DFT results

Formula; Space group; Case; Functional; Remark; Result
TiVS4; P2/m; two-dimensional (2D) nanosheet, 1-layer slab; PBE+D3(BJ); doubtful; net magnetic moment μ 0.1 μB per atom
Fe3CoNi8; Pmmm; -; PBEsol; -; "electronic DOS in a window of about ±0.4 eV centered on the Fermi energy 0.838 states/eV per atom; DOS spin polarization near EF -53.96 %; largest local magnetic moment (spin contribution) 2.802 Bohr magnetons"
Ca2CrMoO8; I-4m2; -; r2SCAN; doubtful; E_form -2.6 eV per atom
Sn3Ag4In5; Cm; -; SCAN; -; electronic DOS in a window of about ±0.4 eV centered on the Fermi energy 0.367 states/eV per atom